| compound | system | functional | Cl kinetic energy perpendicular to the surface at 10.64 fs [eV] | Cl kinetic energy perpendicular to the surface at 23.57 fs [eV] | Cl kinetic energy perpendicular to the surface at 39.36 fs [eV] | Cl kinetic energy perpendicular to the surface at 58.95 fs [eV] | Cl kinetic energy perpendicular to the surface at 78.18 fs [eV] |
|---|---|---|---|---|---|---|---|
| clean Cu(111) + 18.2 Cl/nm² | recoil ejection of Cl from the surface, 4.337 eV Cl recoil perpendicular to and away from the surface, outermost site, 2 Cl–Cu surface bonds, cell area 0.66 nm², 0 K, one run | r2SCAN molecular dynamics | 3.69 | 2.55 | 1.62 | 1.04 | 0.80 |